{"formula": "the first transition state in the aqueous cleavage of the Si-O bond of Si(OH)3-OAs(OH)2 (a cluster model of arsenic-doped oxide) by water (helped by H3PO4)", "case": "3 further explicit waters, etchant at 1 mol/L, associative path; at this point: Si-O forms", "xc": "ωB97M-V/SMD//B3LYP-D4", "Si(central)–O(leaving) Wiberg index": 0.71, "IAO charge on the central Si atom [e]": 1.88, "leaving O atom charge (IAO) [e]": -0.96, "Si-O Wiberg bond order (forming bond)": 0.24}
{"formula": "bixbyite In2O3", "sg": "Ia-3", "case": "F on O's site next to interstitial F, charge +1, spin 1/2, about C1 symmetry, nucleus: O with 4 In at 2.21 to 2.26 Å and 1 O at 2.46 Å, 2.46 Å from the atom with the most spin", "xc": "HSE06", "¹⁷O principal hyperfine coupling constant (smallest in magnitude) [MHz]": 30.2, "intermediate-magnitude principal value of the ¹⁷O hyperfine tensor [MHz]": 30.7, "oxygen-17 hyperfine interaction tensor eigenvalue farthest from zero [MHz]": -152, "core spin-polarisation contribution to A_iso(¹⁷O) [MHz]": 53.7}
{"formula": "the gas-phase dissociation InClBr2 → InBr2 + Cl", "xc": "B2GP-PLYP-D3(BJ)//ωB97X-D3(BJ)", "remark": "not checked against measurements", "bond cleavage energy at 0 K [eV]": 3.56}
{"formula": "diamond cubic Si", "sg": "Fd-3m", "case": "interstitial C, in its lowest form at each charge", "xc": "HSE06", "defect level E(+1/0) − Ev, hydrostatic strain with ΔV/V₀ = -1.5% [eV]": 0.287, "defect level E(+1/0) − Ev, hydrostatic strain with ΔV/V₀ = +1.5% [eV]": 0.317, "(+1/0) transition level above the valence band maximum under -2% biaxial (001) in-plane strain, for the lowest-energy orientation [eV]": 0.135, "(+1/0) transition level above the valence band maximum under +2% biaxial (001) in-plane strain, for the lowest-energy orientation [eV]": 0.089, "ε(+1/0) − E_VBM for the lowest-energy orientation under [110] uniaxial stress at -1% strain [eV]": 0.216, "ε(+1/0) − E_VBM for the lowest-energy orientation under [110] uniaxial stress at +1% strain [eV]": 0.261}
{"formula": "HfO₂ on In₂O₃ (both amorphous)", "case": "In atom (bonded to 5 O at 2.12 to 2.27 Å; 5.0 Å into the amorphous In2O3 from the interface) in a stack", "xc": "r²SCAN ΔSCF on HSE06 geometries", "remark": "atoms' shifts narrowly missed their lab check; one small model of the interface", "In 3d core-level shift with respect to the mean binding energy in the a-In₂O₃ interior [eV]": 0.33}
{"formula": "unsupported 8-cation-layer (101) slab cleaved from ferroelectric o-ZrO₂ (Pca21)", "case": "polar axis c, with 1 × (3 O replaced by 2 N) on each face per 37 Å² cell, faces named by its polarization as cut", "xc": "r²SCAN+rVV10", "remark": "not checked against measurements; the film left that phase as it relaxed, and what it became depends on the search", "(d_7,8 − d_bulk)/d_bulk for cation planes numbered from the +P face [%]": -24.0}
{"formula": "the gas-phase dissociative electron attachment e⁻ + Mo(PF3)4 → Mo(PF3)3 + PF3⁻", "xc": "ωB97M-V//ωB97X-D3(BJ)", "remark": "not checked against measurements", "Eth (thermochemical, 0 K) [eV]": 1.81}
{"formula": "4H-SiC", "case": "In_C, 4H host, defect with net charge -1 on the hexagonal carbon lattice site", "xc": "r2SCAN", "In off-centering distance d_off [Å]": 0.01}
{"formula": "amorphous phase of InGaZnO₄ (3 K/ps quench)", "case": "O atom (bonded to 1 In, 2 Ga and 1 Zn; to 1 In and 2 Ga without the defect; 4.00 Å from the defect) at an O vacancy holding two H (charge 0; as two H on metals; the missing O was bonded to 3 Ga; nearest metals Ga at 1.6 Å, Ga at 2.1 Å, Ga at 2.8 Å, Ga at 2.9 Å and Zn at 3.3 Å)", "xc": "HSE06 on r²SCAN geometries", "remark": "such values missed their lab check; a learned potential made the glass; includes a lasting rearrangement of the glass", "C_Q (e²qQ/h) of ¹⁷O [MHz]": 3.89}
{"formula": "non-crystalline HfF₄", "case": "reaction Hf(C2H5)2* + 2 F* → Hf vacancy + HfF2(C2H5)2(g) at a top Hf atom (originally bonded to 6 F), surface area of 1.39 nm² per cell", "xc": "HSE06-D3(BJ)//r²SCAN+rVV10", "remark": "not checked against measurements; one site of one small amorphous model", "desorption energy (E_des) of the etch product [eV]": 2.91}
{"formula": "perovskite-type CaTiO₃ in which niobium replaces 1 of the titanium atoms and nitrogen replaces 1 of the oxygen atoms in 8 formula units", "case": "lowest-energy config. found, stress σ = 0, s.g. P1", "xc": "r²SCAN+rVV10", "remark": "not checked against measurements", "effective number of nearest neighbors around Ti": 5.9, "greatest distance of any Ti atom from its ideal site [Å]": 0.09, "average Nb–ligand bond length [Å]": 1.982, "shortest bond distance involving niobium [Å]": 1.848, "effective number of nearest neighbors around Nb": 5.6, "greatest distance of any Nb atom from its ideal site [Å]": 0.14}
{"formula": "(101̄4) surface of NiCl₂", "case": "reaction NiBr* + Cl* + HBr(g) → NiBr2* + HCl(g) at a top Ni atom (originally bonded to 5 Cl), surface area of 1.44 nm² per cell", "xc": "r²SCAN+rVV10", "remark": "not checked against measurements", "ΔE_rxn for the ligand-uptake step [eV]": -0.13}
{"formula": "unsupported (001) nanosheet comprising 6 cationic layers of orthorhombic Pbcn-Hf₀.₅Zr₀.₅O₂", "case": "1 H₂O adsorbed on each side of the slab per 28 Å² cell, Hf and Zr on alternating planes, indexed to a 5.0 × 5.7 × 5.2 Å bulk cell", "xc": "r²SCAN+rVV10", "remark": "not checked against measurements", "layer-averaged cation Bader charge (cation layer 1 from the surface, mean of top and bottom) [e]": 2.66, "layer-averaged cation Bader charge (cation layer 2 from the surface, mean of top and bottom) [e]": 2.67, "layer-averaged cation Bader charge (cation layer 3 from the surface, mean of top and bottom) [e]": 2.68}
{"formula": "tetragonal P42/nmc Hf₀.₅Zr₀.₅O₂ with Si substituting 6.25% of the cations", "case": "epitaxially strained to the (001) plane of the polar phase at +2% biaxial strain, in its own lowest-energy orientation, single Hf₁₅Zr₁₅Si₂O₆₄ SQS", "xc": "r²SCAN+rVV10", "remark": "the tetragonal cell is distorted, and is tetragonal only on average", "mean Born charge of silicon [e]": 3.92, "mean Born charge of hafnium [e]": 5.16, "mean Born charge of zirconium [e]": 5.23, "mean Born charge of oxygen [e]": -2.56}
{"formula": "the reaction Hhfac* → hfac* + H* on Ru(0001)", "case": "Hhfac: hexafluoroacetylacetone (enol), hfac: hexafluoroacetylacetonate", "xc": "r²SCAN+rVV10//rev-vdW-DF2", "remark": "not checked against measurements", "ΔE_rxn (species adsorbed separately) [eV]": -0.55}
{"formula": "amorphous In-Ga-Zn oxide (In:Ga:Zn = 1:3:2)", "case": "O atom (neighbours Ga at 1.92 Å (which has 4 O), Ga at 1.94 Å (4 O), Zn at 2.00 Å (4 O), In at 2.27 Å (5 O); 2.62 Å from the defect) at an O vacancy holding one H (charge +1; as H on metal; the missing O was bonded to 2 In, 1 Ga and 1 Zn; nearest metals Ga at 1.7 Å, In at 2.1 Å, In at 2.6 Å, Zn at 2.6 Å and Ga at 3.7 Å)", "xc": "HSE06 on r²SCAN geometries", "remark": "such values missed their lab check; a learned potential made the glass", "C_Q (e²qQ/h) of ¹⁷O [MHz]": -1.64, "EFG tensor asymmetry": 0.59}
{"formula": "Co(CO)3(NO) adsorbed on bare Rh(111)", "case": "coverage 1.01 per nm², intact", "xc": "r²SCAN+rVV10", "remark": "at best metastable, as a reacted form is lower in r2SCAN+rVV10", "Bader charge on the adsorbate (net, positive for electron loss) [e]": -0.33, "ΔΦ_ads [eV]": 0.18}
{"formula": "hydroxylated α-Al₂O₃(0001) with 15.3 bridging OH/nm²", "case": "reaction O-SiMe3* + NH3 → O-H* + SiMe3(NH2) (inhibitor's displacement; following O-H* + SiMe3(NMe2) → O-SiMe3* + HNMe2; the grafted Si is bonded to one O of the surface), A = 1.37 nm² per surface cell", "xc": "HSE06-D3(BJ)//r²SCAN+rVV10", "remark": "not checked against measurements", "ΔE_ads before reaction (negative if bound) [eV]": -0.49, "E_rxn (separated products vs. separated reactants) [eV]": 0.66, "reaction energy from separated reactants to adsorbed products, before desorption [eV]": -0.18, "energy needed to release the adsorbed product into the gas phase [eV]": 0.83}
{"formula": "two-atom system of uncharged Ga and Ta in free space", "case": "lowest state found, impact parameter b = 0, vs. Ecm", "xc": "scalar-relativistic MP2", "remark": "not checked against measurements; lacks spin-orbit coupling, which matters here", "minimum internuclear distance at a collision energy of 30 eV [Å]": 1.381, "minimum internuclear distance at a collision energy of 100 eV [Å]": 1.110}
{"formula": "amorphous SiO2 with 4.1 OH per nm²", "case": "etch step (*O)SiF3 + H2O(g) → *OH + SiF3(OH)(g) (H2O breaking the last Si-O back bond; once the site has reacted with 2 HF), at a site where one Si atom starts bonded to F at 1.56, F at 1.57, F at 1.57, O at 1.60 Å, 1.45 nm² cell", "xc": "ωB97M-V//r²SCAN+rVV10 with a CCSD(T) cluster correction", "remark": "not checked against measurements; one patch of a glass that a learned potential made; one site of one small amorphous model; the surface is metastable, as it has a lower form", "adsorption energy of the reactant in the initial state, negative when bound [eV]": -0.40, "reaction energy at infinite separation of both reactants and products [eV]": 0.41, "reaction energy from the separated reactants to the adsorbed products, before desorption [eV]": -0.29}
{"formula": "gas-phase reaction IrF5 → IrF4 + F", "xc": "optB88-vdW//PBE0-D3(BJ)", "remark": "not checked against measurements", "reaction enthalpy ΔrH at T = 298 K [kJ mol⁻¹]": 225.6}
{"formula": "beta-Si₃N₄", "case": "Va_N-P_Si, charge -3, spin 1/2, on the N site with 3 Si at a mean 1.74 Å, about Cs symmetry, nucleus: N with 2 Si at 1.62 to 1.63 Å, 2.51 Å from the atom with the most spin, mean of 2 alike", "xc": "r²SCAN on HSE06 geometries", "remark": "its atoms moved far from the named sites; in a test radical the isotropic part was over 25% off the all-electron value", "¹⁴N isotropic hyperfine coupling constant [MHz]": 10.9, "¹⁴N anisotropic hyperfine constant b (A∥ = a + 2b) [MHz]": 2.24}
{"formula": "bare AlN(10-10)", "case": "surface N atom (bonded to 3 Al, and to Si of the adsorbate; 0.2 Å above the adsorbate-free surface's top heavy atom) beside reacted SiMe2(NMe2)2 (split into C4H12NSi (on Al and N) and C2H6N (on Al)), coverage 1.08 per nm²", "xc": "HSE06 ΔSCF on r²SCAN+rVV10 geometries", "remark": "its lab check passed, but had no case like this; other products may be lower", "N 1s BE (vs. E_vac of the adsorbate-free surface, one-point calibration to experiment) [eV]": 402.05, "N 1s chemical shift referenced to the substrate's own N 1s line [eV]": 0.92}
{"formula": "ZnO", "case": "Sn_Zn, charge state +2, free-carrier scattering neglected, defect concentration 1 × 10²⁰ cm⁻³", "xc": "r²SCAN + T-matrix and Boltzmann transport", "remark": "this method missed its lab check on dopants that give free carriers; the defect's scattering is probably a little low; the change in the bonds probably reaches beyond the atoms calculated", "mean phonon-defect scattering rate τ⁻¹ at a frequency of 1.5 THz [ns⁻¹]": 5.4, "mean phonon-defect scattering rate τ⁻¹ at a frequency of 2 THz [ns⁻¹]": 35, "mean phonon-defect scattering rate τ⁻¹ at a frequency of 3 THz [ns⁻¹]": 51, "mean phonon-defect scattering rate τ⁻¹ at a frequency of 4 THz [ns⁻¹]": 41}